Calculations on the etch step (*N)2SiF2 + H2S(g) → (*N)SiF2(SH) + *NH (H2S breaking the Si-N back bond; once the site has reacted with 1 HF; the site also has a dative bond to *NH2) on NH₂/NH-terminated β-Si₃N₄(0001) (6.0 NH₂/nm², 6.0 NH/nm²) (periodic slab with a lateral area of 1.50 nm²) with HSE06-D3(BJ)//r2SCAN+rVV10 (remark: r2SCAN+rVV10 missed its lab check on barriers) yield a reaction barrier measured from the adsorbed initial state of 2.97 eV, a TS energy relative to isolated reactants of 2.54 eV and a reverse activation energy of 2.46 eV.
Calculations on the Si-C pair (Si on Cu's site and interstitial C) in Cu [Fm-3m] (108-site supercell, 4.04 Å apart, sharing 1 host neighbour, C beside 6 Cu) with r2SCAN yield a change in total relaxation volume on association of the two defects of -0.2 Å³, a largest displacement among the host lattice atoms of 0.13 angstrom, a net Bader charge of silicon of 0.11 e, a shortest silicon-copper distance of 2.46 angstrom, a displacement of Si from the ideal lattice site of 0.04 angstrom and a net Bader charge of carbon of -0.94 e.
Calculations on the reaction Si-C + H2 → Si-H + H-C of one molecule with one Si-C bond in hydrogenated amorphous silicon carbide (SiC:H) with 42% H (modelled as Si40C44H60) (at one 1.97 Å bond picked for a low transition state, with the attacked Si bonded to 3 C and 1 Si, and the leaving C to 2 H and 2 Si at angles of 103°, 110° and 130° to the bond) with r2SCAN+rVV10 (remark: the glass is a bond-switching model; other bonds change too) yield a ZPE of the transition state minus that of the free gas and the empty glass of 0.12 eV.
With RPBE//rev-vdW-DF2, we obtain for SiBr₂* dissociation into SiBr* and Br* on the Si-terminated C49-TiSi₂(021) surface (a < c < b) (remark: the surface itself rearranges) a forward barrier Ea,fwd, referenced to the adsorbed reactant of 0.47 eV and a transition-state energy referenced to the vapor-phase reactant of -0.99 eV.
Calculations on the aqueous cleavage of the Si-O bond of Si(OSiH3)(OH)2-OSiH3 (a cluster model of SiO2) by water (helped by NH4⁺) (3 additional explicit water molecules, 1 M etchant, associative mechanism) with ωB97M-V/SMD//B3LYP-D4 (remark: this method missed its lab check; the change with temperature is unreliable) yield a Δ‡G at 80 °C (greatest increase from the reactants or any preceding local minimum) of 106.0 kJ/mol and a per-bond log10 TST rate (rate in s⁻¹) for 1 M etchant at T = 80 °C of -2.8.
With HSE06-D3//r2SCAN+rVV10, we obtain for SiHMe3 adsorbed on bare β-Ga2O3(010) (coverage 0.73 per nm², reacted: split into SiC3H9 (on O) and H (on Ga), 1 Si-H bond opened) (remark: not checked against measurements; the surface is metastable, as it has a lower form; other products may be lower) an adsorption energy with surface reaction, referenced to the gas-phase molecule (exothermic negative) of -3.15 eV.
Calculations on acetic acid adsorbed on α-cristobalite SiO2(101) with 2.4 OSiMe3 and 2.4 OH per nm² (undissociated, 0.61 molecules/nm²) with RPA+rSE@PBEsol//r2SCAN+rVV10 (remark: not checked against measurements; distant slab atoms move, so it may depend on the cell's size; one of several forms of this termination; at best metastable, as a reacted form is lower in r2SCAN+rVV10) yield an adsorption energy, negative when adsorption is favourable of -0.78 eV.
With optB88-vdW//rev-vdW-DF2, we obtain for TaF₃(ads) → TaF₂(ads) + F(ads) on Si-terminated TaSi₂(101̄2) (remark: the same calculation in rev-vdW-DF2 missed its lab check) a forward barrier Ea,fwd, referenced to the adsorbed reactant of 0.54 eV and a transition-state energy referenced to the vapor-phase reactant of -2.49 eV.
Calculations on a Si atom (in C2H6FSi; bonded to F and 2 C, and to O of the surface) of reacted SiMe3F (split into C2H6FSi (on Al and O) and CH3 (on Al)) on clean (0001) face of Al₂O₃ in the alpha phase (coverage = 0.73/nm2) with PBEsol ΔSCF on r2SCAN+rVV10 geometries (remark: not checked against measurements; other products may be lower) yield a core-level Si 2p3/2 binding-energy shift (relative to Si bonded to F and 3 C in gaseous SiMe3F) of 0.53 eV.
With PBEsol ΔSCF on r2SCAN+rVV10 geometries, we obtain for an O atom (in AlClHO; bonded to H and Al, and to Zn of the surface) of the adsorbed product of the step O-AlMeCl* + H2O → O-AlCl(OH)* + CH4 (earlier: AlMe2Cl monomer binds at O-H and loses Me as CH4) on a-InGaZnO₄ (6.9 OH/nm²) (coverage = 0.86/nm2) (remark: not checked against measurements; one small patch, and a learned potential made the glass; the surface is metastable, as it has a lower form; the product may have lower forms) an O 1s chemical shift referenced to the oxygen atom bonded to 2 H in the free H₂O molecule of -2.75 eV.
With ωB97M-V//ωB97X-D3(BJ), we obtain for gaseous Nb(NH2)4 (name: tetraamidoniobium) (remark: not checked against measurements) an IP_vert of 6.36 eV and an adiabatic ionization energy of 5.71 eV.
With r2SCAN, we obtain for an In atom (bonded to 4 O and 1 H; to 5 O without the defect; 2.07 Å from the defect) at an O vacancy holding one H (charge +1; as H on metal; the missing O was bonded to 1 In, 1 Ga and 1 Zn; nearest metals Zn at 1.8 Å, In at 2.2 Å, Ga at 2.7 Å, Zn at 3.3 Å and Zn at 3.7 Å) in a-InGaZnO (In:Ga:Zn = 1:3:2) (remark: not checked against measurements; a learned potential made the glass; without the cell's charged background, about 0.2 eV higher per unit of positive charge; with the core hole its sign may differ) an In 1s binding energy shift without final-state effects, relative to the In average in the defect-free film of 0.66 eV and a ΔEB(In 1s, initial state) with respect to the same site in the defect-free cell of 0.32 eV.
With HSE06 on r2SCAN geometries, we obtain for an O atom (bonded to 4 Zn; 3.25 Å from the defect) at an O vacancy holding two H (charge +2; as one H on metal and a hydroxyl; the missing O was bonded to 3 In; nearest metals In at 2.1 Å, In at 2.2 Å, In at 2.9 Å, Zn at 3.5 Å and In at 3.6 Å) in a-In-Zn-O (cation ratio In:Zn = 1:5) (remark: such values missed their lab check; a learned potential made the glass) a ¹⁷O NMR quadrupolar coupling parameter C_Q of -2.03 MHz.
Calculations on Li₂AuIn [F4̄3m] ((001) surface orientation, [110] transport direction, no grain boundaries, purely diffuse surface scattering) with r2SCAN + a Boltzmann size-effect model (remark: not checked against measurements; its bulk resistivity comes from a calculation that missed its lab check) yield a 295 K resistivity of a 5 nm-thick film of 19.0 μΩ-cm, a 295 K resistivity of a 10 nm-thick film of 14.1 μΩ-cm and a 295 K resistivity of a 20 nm-thick film of 11.4 μΩ-cm.
With r2SCAN ΔSCF, we obtain for a Zn atom (with a share of the trapped electrons; neighbours O at 1.87, 2.00 and 2.49 Å; nearest metal Zn at 2.48 Å; 1.58 Å from the defect) at an O vacancy holding one H (charge -1; as H on metal; the missing O was bonded to 1 In, 1 Ga and 2 Zn; nearest metals Zn at 1.6 Å, In at 1.6 Å, Zn at 2.1 Å, Zn at 2.4 Å and Ga at 2.9 Å) in a-InGaZnO (In:Ga:Zn = 1:1:4) (remark: not checked against measurements; a learned potential made the glass; it may ionize in a larger cell; metals trap two of the electrons, and in HSE06 such forms are almost never as stable as charge +1; without the cell's charged background, about 0.2 eV higher per unit of positive charge) a ΔBE(Zn 2p) relative to the Zn mean in the defect-free film of 0.07 eV.
With scalar-relativistic LDA, we obtain for an isolated Cl⁰–Xe⁰ atom pair (lowest-energy state found, classical scattering from the repulsive branch, as a function of c.m. collision energy) (remark: not checked against measurements) a momentum-transfer cross section at 100 eV of 4.83 Å², a momentum-transfer cross section at 300 eV of 2.86 Å², a momentum-transfer cross section at 1000 eV of 1.40 Å² and a momentum-transfer cross section at 3000 eV of 0.674 Å².
Calculations on the second transition state in the aqueous cleavage of the Ti-N bond of Ti(OH)3-NHTi(OH)3 (a cluster model of the oxidised surface of a nitride of Ti) by NH2OH (by its O) (3 further explicit waters, etchant at 1 mol/L, a path on which the metal first binds the new group; at this point: H transfer) with B3LYP-D4/C-PCM yield a Ti-N bond distance (bond to the leaving group) of 2.159 angstrom and an unsigned wavenumber of the imaginary mode of 661 1/cm.
Calculations on interstitial Si in Pt₂Si (diplatinum silicide) [I4/mmm] (in an interstitial hole (non-split), lowest formation energy among the sites found) with RPBE + dilute-defect thermodynamics (remark: not checked against measurements) yield an effective defect formation energy E_f,eff from the local Arrhenius slope of concentration at 300 °C, stoichiometric compound of 2.77 eV, an apparent defect formation energy at 300 °C, 0.2 at.% excess Pt of 3.81 eV and an apparent defect formation energy at 300 °C, 0.2 at.% excess Si of 1.00 eV.
With r2SCAN-D4//ωB97X-D3(BJ), we obtain for the gas-phase dissociative ionization e⁻ + SnH2(NCMe) → SnH2 + MeCN⁺ + 2 e⁻ (NCMe: acetonitrile) (remark: not checked against measurements) a thermodynamic threshold energy at 0 K of 12.36 eV.
Calculations on an interstitial Al atom in Bi₃SbTe₆ [R3̄m] (atomically ordered alloy) with r2SCAN+rVV10 yield a shortest Al–Te bond length, q = +3 of 2.57 angstrom and a shortest Al–Te bond length, q = +1 of 2.65 angstrom.
With ωB97X-D3(BJ), we obtain for gaseous Al(EtCp)Me2 (name: (ethylcyclopentadienyl)dimethylaluminium) a charge on the Al atom from Hirshfeld population analysis (HPA) of 0.48 e, a q_Hirshfeld(EtCp) of -0.04 e and a Hirshfeld charge on each CH3 ligand of -0.23 e.
Calculations on GaTa4Se8 [F-43m] (r2SCAN structure) with PBEsol + Boltzmann transport with a constant mean free path (remark: not checked against measurements) yield a three-axis average of the transverse orbital MR at a field-mean free path product of 100 T nm of 0.90 %, a three-axis average of the transverse orbital MR at a field-mean free path product of 1000 T nm of 33 %, a longitudinal orbital magnetoresistance Δρ/ρ at Bℓ = 100 T nm, averaged over three axes of 0.22 % and a longitudinal orbital magnetoresistance Δρ/ρ at Bℓ = 1000 T nm, averaged over three axes of 4.1 %.
Calculations on the reaction HfI4 → HfI3* + I* on clean (0001) facet of Co (lateral cell area: 0.84 nm²) with r2SCAN+rVV10 (remark: this method missed its lab check on barriers) yield an energy barrier with respect to the adsorbed state of 0.36 eV and an ETS relative to the separated reactants of -3.99 eV.
With r2SCAN+rVV10, we obtain for a free-standing (110) slab of tetragonal (P42/nmc) HfO₂ with 6 cation layers (indexed with a = 3.6 Å, b = 3.6 Å, c = 5.2 Å, coverage of 1 HF per 26 Å² on each surface) (remark: not checked against measurements; it may have no barrier to the lower form; the bare film was held to its symmetry; only metastable) an average adsorption energy E_ads per HF molecule, referenced to the clean slab (negative if favourable) of -2.585 eV.
With r2SCAN molecular dynamics, we obtain for one impact of a neutral 6.8 eV Xe atom on bare Pt(111) (incident at 30° from the normal, on a line that passes 1.53 Å from Pt at the top and 1.72 Å from Pt at the top, slab at 0 K, depths below the host's highest atom, negative above it) (remark: one trajectory, not a mean) a ΔPE at 380.6 fs of 1.11 eV.
With r2SCAN, we obtain for Ag substituting for Zn next to S substituting for O in wurtzite zinc monoxide [P6₃mc] (in the q = -1 charge state) a q_Bader(O) averaged over 3 atoms 2.7 Å from the defect center of -1.24 e, a q_Bader(Zn) averaged over 3 atoms 2.9 Å from the defect center of 1.18 e, a net atomic charge from Bader analysis for one Zn atom 3.1 Å from the center of the defect of 1.28 e, a net atomic charge from Bader analysis for one O atom 3.2 Å from the center of the defect of -1.27 e, a q_Bader(Zn) averaged over 3 atoms 3.3 Å from the defect center of 1.28 e and a q_Bader(Zn) averaged over 2 atoms 3.6 Å from the defect center of 1.27 e.
With HSE06+rVV10 on r2SCAN+rVV10 geometries, we obtain for single Mg atom on freestanding monolayer 1H-WSe₂ with one W and three adjacent Se atoms removed from the upper face (remark: the same calculation in r2SCAN+rVV10 missed its lab check) a binding energy at the global-minimum site with respect to the free atom, positive if bound of 2.66 eV, a relative energy of the permeation transition state (reference: isolated atom) of -2.26 eV, an energy relative to an adatom on the pristine sheet at its deepest site of -2.36 eV and a saddle-point energy for permeation through the sheet, relative to an adatom on the pristine sheet of -1.96 eV.
Calculations on the gas-phase dissociative electron attachment e⁻ + SiH2(OEt)2 → SiH(OEt)2⁻ + H with CCSD(T)//ωB97X-D3(BJ) (remark: not checked against measurements) yield a thermodynamic threshold energy at 0 K of 2.72 eV.
Calculations on formation of cyclo[C(CHC)CHCHCHCHCH]* and H* from cyclo[C(CHCH)CHCHCHCHCH]* on the Ru(0001) facet with rev-vdW-DF2 (remark: not checked against measurements) yield a reaction energy for separately adsorbed reactants and products of -0.26 eV.
Calculations on interstitial Ta in ZrO2 [P42/nmc] with r2SCAN with HSE06 band edges (remark: a lower state may be missing; an unsure finite-size correction; such peaks were too low in GaN) yield a PL band maximum ħω_max for radiative capture of a VBM hole in charge state +3 of 2.67 eV.
Calculations on 3C-SiC:Bi (F-43m, 0.926% of Si sites, [Bi] = 4.5×10²⁰ cm⁻³) (periodically repeated neutral dopants, lattice constants fixed at the undoped r2SCAN values, no SOC) with r2SCAN (remark: not checked against measurements) yield a host-core-aligned shift of the valence band maximum (VBM) with doping of -0.019 eV, an unfolded weight at the valence band edge Ev of 99 %, a percentage contribution of bismuth to the valence band maximum (VBM) of 0.3 %, a ΔEC on doping (host-core aligned) of -0.015 eV, an unfolded spectral weight of the conduction band minimum of 99 % and a Bi character of the CBM of 1.9 %.
Calculations on diffusion of Mo-site Cu via Mo vacancies in bcc molybdenum (path: the lowest for long-range travel) with PBEsol yield a migration energy barrier of 1.28 eV.